According to r²SCAN+rVV10 and r²SCAN, Ag1 In1 Te4 Zn2 (I-42m, no. 121) has a maximum longitudinal piezoelectric coefficient e_33* of 0.00 C m⁻², a maximum longitudinal piezoelectric coefficient d_33* of 0.1 pC/N, a highest piezoelectric d constant for shear deformation of 0.2 pC/N, a magnitude of d_h of 0.0 pC/N, a maximum longitudinal piezoelectric voltage coefficient g_33* of 0.9 mV m/N and a maximum k_t² of 0.0 %.

According to r²SCAN, Al1 Hf2 Pt2 Sb1 (I-42d, no. 122) has a maximum longitudinal piezoelectric coefficient e_33* of 0.24 C m⁻², a maximum longitudinal piezoelectric coefficient d_33* of 1.5 pC/N, a highest piezoelectric d constant for shear deformation of 2.8 pC/N, a magnitude of d_h of 0.0 pC/N, a maximum longitudinal piezoelectric voltage coefficient g_33* of 8.8 mV m/N and a maximum k_t² of 0.1 %.

At the r²SCAN and HSE06 level, ZnMnCr4Se8 (F-43m) shows a maximum longitudinal piezoelectric coefficient e_33* of 0.04 C m⁻², a maximum longitudinal piezoelectric coefficient d_33* of 0.4 pC/N, a highest piezoelectric d constant for shear deformation of 0.8 pC/N, a magnitude of d_h of 0.0 pC/N, a maximum longitudinal piezoelectric voltage coefficient g_33* of 4.6 mV m/N and a maximum k_t² of 0.0 %.

At the r²SCAN+rVV10 and r²SCAN level, As4 Ca3 P2 Sr3 (P-62m, no. 189) shows a maximum longitudinal piezoelectric coefficient e_33* of 0.15 C m⁻², a maximum longitudinal piezoelectric coefficient d_33* of 2.8 pC/N, a highest piezoelectric d constant for shear deformation of 5.6 pC/N, a magnitude of d_h of 0.0 pC/N, a maximum longitudinal piezoelectric voltage coefficient g_33* of 32.4 mV m/N and a maximum k_t² of 0.3 %.

At the r²SCAN+rVV10 and r²SCAN level, As2 Ca1 Sr1 Zn1 (Cmc21, no. 36) shows a maximum longitudinal piezoelectric coefficient e_33* of 1.10 C m⁻², a maximum longitudinal piezoelectric coefficient d_33* of 30.0 pC/N, a highest piezoelectric d constant for shear deformation of 39.2 pC/N, a magnitude of d_h of 9.6 pC/N, a maximum longitudinal piezoelectric voltage coefficient g_33* of 152 mV m/N and a maximum k_t² of 11.8 %.

At the r²SCAN level, Mg2 S3 Zn1 (Cc, no. 9) shows a maximum longitudinal piezoelectric coefficient e_33* of 0.30 C m⁻², a maximum longitudinal piezoelectric coefficient d_33* of 4.2 pC/N, a highest piezoelectric d constant for shear deformation of 7.6 pC/N, a magnitude of d_h of 0.0 pC/N, a maximum longitudinal piezoelectric voltage coefficient g_33* of 66.3 mV m/N and a maximum k_t² of 1.3 %.

At the r²SCAN level, Ga5 La3 O14 Zr1 (P321, no. 150) shows a maximum longitudinal piezoelectric coefficient e_33* of 0.22 C m⁻², a maximum longitudinal piezoelectric coefficient d_33* of 2.4 pC/N, a highest piezoelectric d constant for shear deformation of 5.2 pC/N, a magnitude of d_h of 0.0 pC/N, a maximum longitudinal piezoelectric voltage coefficient g_33* of 13.8 mV m/N and a maximum k_t² of 0.2 %.

According to r²SCAN+rVV10 and r²SCAN, ZnGaAlTeSe3 (P1) has a maximum longitudinal piezoelectric coefficient e_33* of 0.15 C m⁻², a maximum longitudinal piezoelectric coefficient d_33* of 1.9 pC/N, a highest piezoelectric d constant for shear deformation of 2.9 pC/N, a magnitude of d_h of 0.5 pC/N, a maximum longitudinal piezoelectric voltage coefficient g_33* of 23.2 mV m/N and a maximum k_t² of 0.3 %.

At the r²SCAN and HSE06 level, Be1 Cr1 S7 Y3 (P63, no. 173) shows a maximum longitudinal piezoelectric coefficient e_33* of 0.75 C m⁻², a maximum longitudinal piezoelectric coefficient d_33* of 6.8 pC/N, a highest piezoelectric d constant for shear deformation of 7.2 pC/N, a magnitude of d_h of 4.5 pC/N, a maximum longitudinal piezoelectric voltage coefficient g_33* of 49.8 mV m/N and a maximum k_t² of 3.4 %.

According to r²SCAN+rVV10 and r²SCAN, O7 S1 Te2 (Pmn21, no. 31) has a maximum longitudinal piezoelectric coefficient e_33* of 1.36 C m⁻², a maximum longitudinal piezoelectric coefficient d_33* of 36.1 pC/N, a highest piezoelectric d constant for shear deformation of 37.4 pC/N, a magnitude of d_h of 32.0 pC/N, a maximum longitudinal piezoelectric voltage coefficient g_33* of 211 mV m/N and a maximum k_t² of 26.8 %.

According to r²SCAN+rVV10 and r²SCAN, Sb2Te2Se (R3m) has a maximum longitudinal piezoelectric coefficient e_33* of 1.93 C m⁻², a maximum longitudinal piezoelectric coefficient d_33* of 58.3 pC/N, a highest piezoelectric d constant for shear deformation of 113 pC/N, a magnitude of d_h of 18.8 pC/N, a maximum longitudinal piezoelectric voltage coefficient g_33* of 94.6 mV m/N and a maximum k_t² of 6.1 %.

According to r²SCAN+rVV10 and r²SCAN, Cd1 Se1 Te1 Zn1 (R3m, no. 160) has a maximum longitudinal piezoelectric coefficient e_33* of 0.06 C m⁻², a maximum longitudinal piezoelectric coefficient d_33* of 2.2 pC/N, a highest piezoelectric d constant for shear deformation of 4.4 pC/N, a magnitude of d_h of 0.7 pC/N, a maximum longitudinal piezoelectric voltage coefficient g_33* of 21.3 mV m/N and a maximum k_t² of 0.0 %.

At the PBEsol+U level, Mo1 O6 V3 (R3, no. 146) shows a maximum longitudinal piezoelectric coefficient e_33* of 0.48 C m⁻², a maximum longitudinal piezoelectric coefficient d_33* of 1.4 pC/N, a highest piezoelectric d constant for shear deformation of 19.4 pC/N, a magnitude of d_h of 1.9 pC/N, a maximum longitudinal piezoelectric voltage coefficient g_33* of 8.8 mV m/N and a maximum k_t² of 0.5 %.

According to r²SCAN+rVV10 and r²SCAN, TiOF2 (C2221) has a maximum longitudinal piezoelectric coefficient e_33* of 0.12 C m⁻², a maximum longitudinal piezoelectric coefficient d_33* of 2.0 pC/N, a highest piezoelectric d constant for shear deformation of 23.8 pC/N, a magnitude of d_h of 0.0 pC/N, a maximum longitudinal piezoelectric voltage coefficient g_33* of 11.6 mV m/N and a maximum k_t² of 0.5 %.

At the r²SCAN+rVV10 and r²SCAN level, AgCd2GaTe4 (I-42m) shows a maximum longitudinal piezoelectric coefficient e_33* of 0.09 C m⁻², a maximum longitudinal piezoelectric coefficient d_33* of 2.2 pC/N, a highest piezoelectric d constant for shear deformation of 5.3 pC/N, a magnitude of d_h of 0.0 pC/N, a maximum longitudinal piezoelectric voltage coefficient g_33* of 22.5 mV m/N and a maximum k_t² of 0.1 %.

According to r²SCAN, Ag4 Cd1 Ge2 S7 (Cc, no. 9) has a maximum longitudinal piezoelectric coefficient e_33* of 0.36 C m⁻², a maximum longitudinal piezoelectric coefficient d_33* of 9.2 pC/N, a highest piezoelectric d constant for shear deformation of 16.5 pC/N, a magnitude of d_h of 2.8 pC/N, a maximum longitudinal piezoelectric voltage coefficient g_33* of 94.6 mV m/N and a maximum k_t² of 1.5 %.

At the r²SCAN+rVV10 and r²SCAN level, Ag2 Se1 Te3 Y2 (Cm, no. 8) shows a maximum longitudinal piezoelectric coefficient e_33* of 0.30 C m⁻², a maximum longitudinal piezoelectric coefficient d_33* of 4.4 pC/N, a highest piezoelectric d constant for shear deformation of 12.8 pC/N, a magnitude of d_h of 0.9 pC/N, a maximum longitudinal piezoelectric voltage coefficient g_33* of 27.4 mV m/N and a maximum k_t² of 0.6 %.

At the r²SCAN level, B1 O9 Tb3 W1 (P63, no. 173) shows a maximum longitudinal piezoelectric coefficient e_33* of 0.71 C m⁻², a maximum longitudinal piezoelectric coefficient d_33* of 4.5 pC/N, a highest piezoelectric d constant for shear deformation of 10.3 pC/N, a magnitude of d_h of 2.5 pC/N, a maximum longitudinal piezoelectric voltage coefficient g_33* of 32.8 mV m/N and a maximum k_t² of 1.7 %.

At the r²SCAN+U and HSE06 level, Al1 Cr1 F6 In1 (C2, no. 5) shows a maximum longitudinal piezoelectric coefficient e_33* of 0.30 C m⁻², a maximum longitudinal piezoelectric coefficient d_33* of 8.7 pC/N, a highest piezoelectric d constant for shear deformation of 18.7 pC/N, a magnitude of d_h of 7.4 pC/N, a maximum longitudinal piezoelectric voltage coefficient g_33* of 112 mV m/N and a maximum k_t² of 2.0 %.

According to r²SCAN, TlGe3TaO9 (P-6c2) has a maximum longitudinal piezoelectric coefficient e_33* of 0.14 C m⁻², a maximum longitudinal piezoelectric coefficient d_33* of 1.5 pC/N, a highest piezoelectric d constant for shear deformation of 3.0 pC/N, a magnitude of d_h of 0.0 pC/N, a maximum longitudinal piezoelectric voltage coefficient g_33* of 12.1 mV m/N and a maximum k_t² of 0.1 %.

According to r²SCAN+U and HSE06, Cr1 Mn1 Nb1 O6 (P42nm, no. 102) has a maximum longitudinal piezoelectric coefficient e_33* of 0.39 C m⁻², a maximum longitudinal piezoelectric coefficient d_33* of 1.6 pC/N, a highest piezoelectric d constant for shear deformation of 3.9 pC/N, a magnitude of d_h of 0.3 pC/N, a maximum longitudinal piezoelectric voltage coefficient g_33* of 7.2 mV m/N and a maximum k_t² of 0.2 %.

According to r²SCAN+rVV10 and r²SCAN, Ba2ZnHfS5 (Cmc21) has a maximum longitudinal piezoelectric coefficient e_33* of 0.12 C m⁻², a maximum longitudinal piezoelectric coefficient d_33* of 1.8 pC/N, a highest piezoelectric d constant for shear deformation of 4.2 pC/N, a magnitude of d_h of 1.3 pC/N, a maximum longitudinal piezoelectric voltage coefficient g_33* of 14.7 mV m/N and a maximum k_t² of 0.2 %.

According to r²SCAN+rVV10 and r²SCAN, C24H20BCs (I-42m, no. 121) has a maximum longitudinal piezoelectric coefficient e_33* of 0.03 C m⁻², a magnitude of d_h of 0.0 pC/N, a maximum k_t² of 0.3 %, a maximum e_31,f of 0.05 C m⁻² and a maximum energy harvesting figure of merit of 0.11 GPa.

According to r²SCAN, Ba2WO3F4 (Cc) has a maximum longitudinal piezoelectric coefficient e_33* of 0.82 C m⁻², a maximum longitudinal piezoelectric coefficient d_33* of 8.6 pC/N, a highest piezoelectric d constant for shear deformation of 15.3 pC/N, a magnitude of d_h of 1.5 pC/N, a maximum longitudinal piezoelectric voltage coefficient g_33* of 47.8 mV m/N and a maximum k_t² of 2.5 %.